Simulation summary

Formula, Symmetry, System, Functional, Remark, Energy relative to the P-3m1 ordering with 20% unlike pairs [meV/atom]
W2SSe3, P-3m1, P-3m1 order with 5% unlike pairs, LDA (VWN), doubtful: it includes the strain energy of another functional's geometry, 0.179